crystal & space group & system & functional & remark & result & measured \\
\hline
Ge$_3$Sn$_3$N$_8$ & P-6, No. 174 & at 10 GPa & DFT-PBE & doubtful & hole mass (harmonic mean over directions) 1.556 m_e & - \\
Ga$_2$InSc$_3$N$_6$ & C2, No. 5 & - & DFT-PBEsol & - & hole mass (harmonic mean over directions) 0.502 m_e & - \\
monoclinic zirconium dioxide & P2$_1$/c, No. 14 & -1.5% biaxial strain in the (001) plane & DFT (LDA) & doubtful & hole mass (harmonic mean over directions) 2.632 m_e & - \\
PtK$_2$C$_2$ & P-3m1, No. 164 & - & DFT-r2SCAN & doubtful & hole mass (harmonic mean over directions) 0.471 m_e & - \\
GaBAl$_4$N$_6$ & Cm, No. 8 & - & DFT (LDA) & - & hole mass (harmonic mean over directions) 0.791 m_e & - \\
chromium oxybromide & - & free-standing 2D crystal, +3% biaxial strain in its plane & DFT-PBEsol & - & hole mass (harmonic mean over directions) 0.554 m_e; largest spin moment on one atom 2.457 μB; energy relative to the unstrained cell 19.88 meV/atom; mean in-plane stress, positive in tension 4.816 N/m & - \\
Zn$_2$CdMgO$_4$ & Cm, No. 8 & +1% biaxial strain in the (001) plane & DFT-PBE & - & hole mass (harmonic mean over directions) 0.582 m_e; energy relative to the unstrained cell 0.939 meV/atom; mean in-plane stress, positive in tension 1.402 GPa & - \\
TaSbO5 & Pm & +1.6% biaxial strain in the (100) plane & GLLB-SC & - & hole mass (harmonic mean over directions) 2.382 m_e & - \\
Ga4TeSe2S & Cm & -1.2% biaxial strain in the (001) plane & rev-vdW-DF2 & - & hole mass (harmonic mean over directions) 0.283 m_e; energy relative to the unstrained cell 1.943 meV/atom; mean in-plane stress, positive in tension -0.981 GPa & - \\
wurtzite magnesia & - & on the lattice of ZnO & DFT (LDA) & - & hole mass (harmonic mean over directions) 0.966 m_e; shear modulus (Hill average) 50.75 GPa; Young's modulus (Hill average) 135.5 GPa; elastic constant C11 213.3 GPa; elastic constant C12 114.7 GPa & unstrained MgO (Fm-3m): shear modulus = 129 GPa (treated as isotropic solid), Young's modulus = 315 GPa (ceramic, 293 K) \\
smithsonite (zinc carbonate) & R-3c, No. 167 & -3% biaxial strain in the (10-10) plane & DFT-PBE & - & hole mass (harmonic mean over directions) 1.595 m_e; energy relative to the unstrained cell 11.70 meV/atom; mean in-plane stress, positive in tension -6.415 GPa & - \\
zinc aluminate spinel & - & +2.4% biaxial strain in the (001) plane, other dimensions held & DFT (LDA) & doubtful & hole mass (harmonic mean over directions) 0.886 m_e & - \\